Calculated properties

| Formula | System | Theory | Remark | Result |
|---|---|---|---|---|
| PSG with a 1:8 P:Si atomic ratio (modeled as Si<sub>32</sub>P<sub>4</sub>O<sub>74</sub>) | reaction P-O + H2S → P-SH + H-O of one molecule with one P-O bond, single typical site: bond length 1.58 Å, P under attack with 4 O neighbors, departing O with 2 P neighbors and a bond angle of 132° | PBE0-D3(BJ) on r2SCAN+rVV10 geometries | the same calculation in r2SCAN+rVV10 missed its lab check on reaction energies; the glass is a bond-switching model | reaction energy ΔE referenced to the isolated molecule and the bare glass, negative if favorable 1.22 eV |
| the reaction CH3N(CH3)CH2CH* → CH3N(CH3)CHCH* + H* on Al-terminated NiAl(100) | - | RPBE//rev-vdW-DF2 | not checked against measurements | reaction energy at infinite separation of the adsorbed species -0.29 eV |
| decomposition of surface-bound CF<sub>3</sub>CO to surface-bound CCF<sub>3</sub> and oxygen adatom on Ir(100) | - | r2SCAN+rVV10//rev-vdW-DF2 | not checked against measurements | reaction energy at infinite separation of the adsorbed species -0.30 eV |
| fluorinated wurtzite ZnO(10-10), with 11.9 F per nm² | ligand transfer F* + AlF(CH3)2 → CH3* + AlF2(CH3), which hands CH3 to a top Zn atom (originally bonded to 4 F and 1 O), 1.34 nm² cell | ωB97M-V//r2SCAN+rVV10 | not checked against measurements; the surface is metastable, as it has a lower form | E<sub>rxn</sub> for the most stable form of the surface found, isolated reactants to isolated products -0.52 eV |
| surface reaction CCO_ads → CO_ads + C<sub>ads</sub> over Rh(100) | - | optB88-vdW//rev-vdW-DF2 | not checked against measurements | reaction energy at infinite separation of the adsorbed species -1.02 eV |
| (100) silicon with a 2×1 dimer reconstruction and every dimer atom singly H-terminated | etch step (*Si)2(*SiH)CH + H(g) → (*Si)(*SiH)CH2 + *Si• (H• breaking the C-Si back bond, from the C side; C in place of the reacting Si atom), supercell cross-section 1.18 nm² | r2SCAN+rVV10 | not checked against measurements | reaction energy ΔE<sub>r</sub> (product relative to isolated reactants) -1.61 eV |
| bare siloxane-terminated α-quartz SiO<sub>2</sub>(0001) | reaction ZrCl4 → ZrCl3* + Cl* (dissociative adsorption), slab area 1.44 nm² per cell | rev-vdW-DF2//r2SCAN+rVV10 | not checked against measurements; another bond may react more easily; may be largely strain | ΔE<sub>rxn</sub> (separated reactants → product) 3.33 eV |
| Al–Cl bond cleavage in Al(CH<sub>3</sub>CH(CH<sub>2</sub>)CH<sub>3</sub>)2Cl* to give Al(CH<sub>3</sub>CH(CH<sub>2</sub>)CH<sub>3</sub>)2* and Cl* on the Al-terminated (10-11) surface of Ni<sub>2</sub>Al<sub>3</sub> | - | rev-vdW-DF2 | this method puts whole depositions too far uphill | reaction energy at infinite separation of the adsorbed species -0.19 eV |
| SiH<sub>4</sub>* + I* -> SiH<sub>3</sub>* + HI* on Si/Ti-terminated Ti<sub>5</sub>Si<sub>3</sub> (0001) | - | r2SCAN+rVV10//rev-vdW-DF2 | not checked against measurements; run without spin, with rev-vdW-DF2's change with spin added; the program warned about an electronic state | reaction energy at infinite separation of the adsorbed species 2.61 eV |
| CH<sub>3</sub>OH* dissociation into CH<sub>3</sub>* and OH* on I-precovered Mo(110) (6.2 I/nm²) | cell cross-section 1.12 nm^2 | r2SCAN+rVV10//rev-vdW-DF2 | not checked against measurements | reaction energy at infinite separation of the adsorbed species -1.33 eV |
| reaction Cu(Cp)* → Cu(cyclo[CCHCHCHCH])* + H* on Al/Cu-terminated η2-CuAl(001) (axes b < c < a) | - | RPBE//rev-vdW-DF2 | this method puts whole depositions too far uphill | reaction energy at infinite separation of the adsorbed species 0.35 eV |
| reaction Zr(CH3CH(CH2)CH3)F3* → Zr(CH3C(CH2)CH3)F3* + H* on Al-terminated D023-ZrAl3(110) | - | rev-vdW-DF2 | this method puts whole depositions too far uphill | reaction energy at infinite separation of the adsorbed species 0.10 eV |
| amorphous La2O3 | reaction La-O + NH3 → La-NH2 + H-O of one molecule with one La-O bond, at one 2.36 Å bond picked as typical, with the attacked La bonded to 6 O, and the leaving O to 4 La at angles of 100°, 120° and 133° to the bond | PBE0-D3(BJ) on r2SCAN+rVV10 geometries | the same calculation in r2SCAN+rVV10 missed its lab check on reaction energies; a learned potential made the glass; other bonds change too; the search is unsure in glasses with a metal; the attacked bond doesn't fully break | reaction energy ΔE referenced to the isolated molecule and the bare glass, negative if favorable 0.40 eV |
| surface dissociation step CH<sub>3</sub>O* + * → HCHO* + H* on Hf/N-terminated HfN(100) | - | r2SCAN+rVV10//rev-vdW-DF2 | not checked against measurements | reaction energy at infinite separation of the adsorbed species 0.05 eV |
| hydrogen-terminated Si(111) surface | reaction Cl(g) + H* → HCl(g) (abstraction by a radical) at a surface Si atom, slab area 1.15 nm² per cell | rev-vdW-DF2//r2SCAN+rVV10 | not checked against measurements; other bonds change too | E<sub>rxn</sub> (non-interacting reactants to non-interacting products) -1.13 eV; ΔE<sub>rxn</sub> from separated reactants to products still adsorbed on the surface -1.37 eV; energy of desorption of the volatile reaction product 0.24 eV |
| a-SiC:H with 42 at.% H (modeled as Si<sub>40</sub>C<sub>44</sub>H<sub>60</sub>) | reaction Si-C + HBr → Si-Br + H-C of one molecule with one Si-C bond, lowest among the bonds of this kind examined | r2SCAN on r2SCAN+rVV10 geometries | the same calculation in r2SCAN+rVV10 missed its lab check on reaction energies; the glass is a bond-switching model | reaction energy ΔE referenced to the isolated molecule and the bare glass, negative if favorable -1.14 eV |